{"compound": "homogeneous gas-phase addition reaction Nb((CH3)3CN)(N(CH3)2)3 + BH3 → NbH(BH2NC(CH3)3)(N(CH3)2)3", "method": "transition-state theory with Eckart tunneling on PBE0-D3(BJ)//ωB97X-D3(BJ)", "remark": "not checked against measurements; in ωB97M-V at 300 °C it's limited by collisions, so only an upper bound; part of the path wasn't followed, so the barrier may be higher; a lower saddle may exist; overstated, as the saddle lies below the reactants; may be far slower at low pressure; the pair may be trapped as a complex", "log10 of the bimolecular rate constant in cm³/(molecule·s) at 100 °C (high-pressure limit)": -9.2, "log10 of the bimolecular rate constant in cm³/(molecule·s) at 200 °C (high-pressure limit)": -9.2, "log10 of the bimolecular rate constant in cm³/(molecule·s) at 300 °C (high-pressure limit)": -9.1, "log10 of the bimolecular rate constant in cm³/(molecule·s) at 400 °C (high-pressure limit)": -9.1}
{"compound": "gas-phase ligand exchange Rh(acac)(cod) + AlI3 → Rh(cod)I + Al(acac)I2", "system": "acac: acetylacetonate, cod: 1,5-cyclooctadiene", "method": "transition-state theory with Eckart tunneling on PW6B95-D3(BJ)//ωB97X-D3(BJ)", "remark": "not checked against measurements; a far lower saddle may exist; overstated, as the saddle lies below the reactants; another path may be far faster", "log10 of the bimolecular rate constant in cm³/(molecule·s) at 100 °C (high-pressure limit)": -10.1, "log10 of the bimolecular rate constant in cm³/(molecule·s) at 200 °C (high-pressure limit)": -11.3, "log10 of the bimolecular rate constant in cm³/(molecule·s) at 300 °C (high-pressure limit)": -12.2, "log10 of the bimolecular rate constant in cm³/(molecule·s) at 400 °C (high-pressure limit)": -12.8}
{"compound": "the gas-phase reaction Mo(cyclo[CH2CHCHCHCHCHCH])(CO)2 + Si(OH)(OSiH3)3 → MoH(OSi(OSiH3)3)(cyclo[CH2CHCHCHCHCHCH])(CO)2", "system": "second reactant: a molecular model of a lone silanol; surface modeled: silica", "method": "transition-state theory with Eckart tunneling on ωB97M-V//ωB97X-D3(BJ)", "remark": "not checked against measurements; overstated, as the saddle lies below the reactants", "log10 of the bimolecular rate constant in cm³/(molecule·s) at 100 °C (high-pressure limit)": -16.5, "log10 of the bimolecular rate constant in cm³/(molecule·s) at 200 °C (high-pressure limit)": -16.6, "log10 of the bimolecular rate constant in cm³/(molecule·s) at 300 °C (high-pressure limit)": -16.7, "log10 of the bimolecular rate constant in cm³/(molecule·s) at 400 °C (high-pressure limit)": -16.7}
{"compound": "gas-phase protolysis Sc(Me-amd)Cp2 + HCl → ScCp2Cl + HMe-amd", "system": "HMe-amd: N,N'-dimethylacetamidine, Me-amd: N,N'-dimethylacetamidinate", "method": "transition-state theory with Eckart tunneling on r2SCAN-D4//ωB97X-D3(BJ)", "remark": "the same calculation in ωB97M-V missed its lab check on rates; overstated, as the saddle lies below the reactants", "log10 of the bimolecular rate constant in cm³/(molecule·s) at 100 °C (high-pressure limit)": -13.7, "log10 of the bimolecular rate constant in cm³/(molecule·s) at 200 °C (high-pressure limit)": -14.0, "log10 of the bimolecular rate constant in cm³/(molecule·s) at 300 °C (high-pressure limit)": -14.1, "log10 of the bimolecular rate constant in cm³/(molecule·s) at 400 °C (high-pressure limit)": -14.2}
{"compound": "the gas-phase abstraction Ir(EtCp)(CO)2 + NH2 → Ir(cyclo[C(CH2CH2)CHCHCHCH])(CO)2 + NH3", "method": "transition-state theory with Eckart tunneling on r2SCAN-D4//ωB97X-D3(BJ)", "remark": "not checked against measurements", "log10 of the bimolecular rate constant in cm³/(molecule·s) at 100 °C (high-pressure limit)": -14.8, "log10 of the bimolecular rate constant in cm³/(molecule·s) at 200 °C (high-pressure limit)": -14.6, "log10 of the bimolecular rate constant in cm³/(molecule·s) at 300 °C (high-pressure limit)": -14.4, "log10 of the bimolecular rate constant in cm³/(molecule·s) at 400 °C (high-pressure limit)": -14.3}
{"compound": "vapor-phase protolysis WOCl4 + HN(CH3)2 -> WO(N(CH3)2)Cl3 + HCl", "method": "transition-state theory with Eckart tunneling on PBE0-D3(BJ)//ωB97X-D3(BJ)", "remark": "the same calculation in ωB97M-V missed its lab check on rates", "log10 of the bimolecular rate constant in cm³/(molecule·s) at 100 °C (high-pressure limit)": -18.1, "log10 of the bimolecular rate constant in cm³/(molecule·s) at 200 °C (high-pressure limit)": -17.4, "log10 of the bimolecular rate constant in cm³/(molecule·s) at 300 °C (high-pressure limit)": -16.9, "log10 of the bimolecular rate constant in cm³/(molecule·s) at 400 °C (high-pressure limit)": -16.4}
{"compound": "gas-phase abstraction MoO2(acac)2 + OH → MoO2(CH3C(O)CHC(CH2)O)(acac) + H2O", "system": "acac: acetylacetonate", "method": "transition-state theory with Eckart tunneling on PW6B95-D3(BJ)//ωB97X-D3(BJ)", "remark": "not checked against measurements; overstated, as the saddle lies below the reactants", "log10 of the bimolecular rate constant in cm³/(molecule·s) at 100 °C (high-pressure limit)": -11.5, "log10 of the bimolecular rate constant in cm³/(molecule·s) at 200 °C (high-pressure limit)": -11.9, "log10 of the bimolecular rate constant in cm³/(molecule·s) at 300 °C (high-pressure limit)": -12.2, "log10 of the bimolecular rate constant in cm³/(molecule·s) at 400 °C (high-pressure limit)": -12.3}
{"compound": "the gas-phase protolysis Ga(CH3)3 + CH3CH(CH3)OH → Ga(CH3CH(CH3)O)(CH3)2 + CH4", "method": "transition-state theory with Eckart tunneling on PBE0-D3(BJ)//ωB97X-D3(BJ)", "remark": "the same calculation in ωB97M-V missed its lab check on rates", "log10 of the bimolecular rate constant in cm³/(molecule·s) at 100 °C (high-pressure limit)": -18.4, "log10 of the bimolecular rate constant in cm³/(molecule·s) at 200 °C (high-pressure limit)": -17.8, "log10 of the bimolecular rate constant in cm³/(molecule·s) at 300 °C (high-pressure limit)": -17.3, "log10 of the bimolecular rate constant in cm³/(molecule·s) at 400 °C (high-pressure limit)": -17.0}
{"compound": "the gas-phase protolysis Al(CH3)F2 + HF → AlF3 + CH4", "method": "transition-state theory with Eckart tunneling on CCSD(T)//ωB97X-D3(BJ)", "remark": "the same calculation in ωB97M-V missed its lab check on rates; overstated, as the saddle lies below the reactants", "log10 of the bimolecular rate constant in cm³/(molecule·s) at 100 °C (high-pressure limit)": -11.3, "log10 of the bimolecular rate constant in cm³/(molecule·s) at 200 °C (high-pressure limit)": -11.6, "log10 of the bimolecular rate constant in cm³/(molecule·s) at 300 °C (high-pressure limit)": -11.8, "log10 of the bimolecular rate constant in cm³/(molecule·s) at 400 °C (high-pressure limit)": -12.0}
{"compound": "gas-phase protolysis Rh(C2H4)2(acac) + N2H4 → Rh(NH2NH)(C2H4)2 + Hacac", "system": "Hacac: acetylacetone (enol), acac: acetylacetonate", "method": "transition-state theory with Eckart tunneling on PW6B95-D3(BJ)//ωB97X-D3(BJ)", "remark": "the same calculation in ωB97M-V missed its lab check on rates; a lower saddle may exist; another path may be far faster", "log10 of the bimolecular rate constant in cm³/(molecule·s) at 100 °C (high-pressure limit)": -27.6, "log10 of the bimolecular rate constant in cm³/(molecule·s) at 200 °C (high-pressure limit)": -24.8, "log10 of the bimolecular rate constant in cm³/(molecule·s) at 300 °C (high-pressure limit)": -22.9, "log10 of the bimolecular rate constant in cm³/(molecule·s) at 400 °C (high-pressure limit)": -21.6}
{"compound": "the gas-phase protolysis TiCp(OH)Cl2 + H2O → TiCp(OH)2Cl + HCl", "method": "transition-state theory with Eckart tunneling on ωB97M-V//ωB97X-D3(BJ)", "remark": "this method missed its lab check on rates", "log10 of the bimolecular rate constant in cm³/(molecule·s) at 100 °C (high-pressure limit)": -19.0, "log10 of the bimolecular rate constant in cm³/(molecule·s) at 200 °C (high-pressure limit)": -18.0, "log10 of the bimolecular rate constant in cm³/(molecule·s) at 300 °C (high-pressure limit)": -17.4, "log10 of the bimolecular rate constant in cm³/(molecule·s) at 400 °C (high-pressure limit)": -16.9}
{"compound": "the gas-phase protolysis Zn(C2H5)2 + (CH3)3CNH2 → Zn((CH3)3CNH)(C2H5) + C2H6", "method": "transition-state theory with Eckart tunneling on ωB97M-V//ωB97X-D3(BJ)", "remark": "this method missed its lab check on rates", "log10 of the bimolecular rate constant in cm³/(molecule·s) at 100 °C (high-pressure limit)": -27.4, "log10 of the bimolecular rate constant in cm³/(molecule·s) at 200 °C (high-pressure limit)": -25.0, "log10 of the bimolecular rate constant in cm³/(molecule·s) at 300 °C (high-pressure limit)": -23.4, "log10 of the bimolecular rate constant in cm³/(molecule·s) at 400 °C (high-pressure limit)": -22.2}
{"compound": "gas-phase oxidative-addition pathway from Pt(CH2CHCH2)2 + GeH4 to PtH(CH2CHCH2)2(GeH3)", "method": "transition-state theory with Eckart tunneling on PW6B95-D3(BJ)//ωB97X-D3(BJ)", "remark": "the same calculation in ωB97M-V missed its lab check on rates; may be far slower at low pressure", "log10 of the bimolecular rate constant in cm³/(molecule·s) at 100 °C (high-pressure limit)": -18.7, "log10 of the bimolecular rate constant in cm³/(molecule·s) at 200 °C (high-pressure limit)": -17.5, "log10 of the bimolecular rate constant in cm³/(molecule·s) at 300 °C (high-pressure limit)": -16.7, "log10 of the bimolecular rate constant in cm³/(molecule·s) at 400 °C (high-pressure limit)": -16.1}
{"compound": "gas-phase reaction InF3 + PH3 → In(PH2)F2 + HF", "method": "transition-state theory with Eckart tunneling on ωB97M-V//ωB97X-D3(BJ)", "remark": "this method missed its lab check on rates", "log10 of the bimolecular rate constant in cm³/(molecule·s) at 100 °C (high-pressure limit)": -14.9, "log10 of the bimolecular rate constant in cm³/(molecule·s) at 200 °C (high-pressure limit)": -14.6, "log10 of the bimolecular rate constant in cm³/(molecule·s) at 300 °C (high-pressure limit)": -14.3, "log10 of the bimolecular rate constant in cm³/(molecule·s) at 400 °C (high-pressure limit)": -14.1}
{"compound": "the gas-phase protolysis Al(CH3CH(CH3)O)(CH3O)(CH3) + CH3OH → Al(CH3CH(CH3)O)(CH3O)2 + CH4", "method": "transition-state theory with Eckart tunneling on r2SCAN-D4//ωB97X-D3(BJ)", "remark": "the same calculation in ωB97M-V missed its lab check on rates; overstated, as the saddle lies below the reactants", "log10 of the bimolecular rate constant in cm³/(molecule·s) at 100 °C (high-pressure limit)": -11.0, "log10 of the bimolecular rate constant in cm³/(molecule·s) at 200 °C (high-pressure limit)": -11.8, "log10 of the bimolecular rate constant in cm³/(molecule·s) at 300 °C (high-pressure limit)": -12.3, "log10 of the bimolecular rate constant in cm³/(molecule·s) at 400 °C (high-pressure limit)": -12.7}
{"compound": "formation of Mo(N(CH3)2)3(SiHCl2) and HN(CH3)2 from Mo(N(CH3)2)4 and SiH2Cl2 in the gas phase", "method": "transition-state theory with Eckart tunneling on r2SCAN-D4//ωB97X-D3(BJ)", "remark": "not checked against measurements; part of the path wasn't followed, so the barrier may be higher", "log10 of the bimolecular rate constant in cm³/(molecule·s) at 100 °C (high-pressure limit)": -29.0, "log10 of the bimolecular rate constant in cm³/(molecule·s) at 200 °C (high-pressure limit)": -26.0, "log10 of the bimolecular rate constant in cm³/(molecule·s) at 300 °C (high-pressure limit)": -24.1, "log10 of the bimolecular rate constant in cm³/(molecule·s) at 400 °C (high-pressure limit)": -22.7}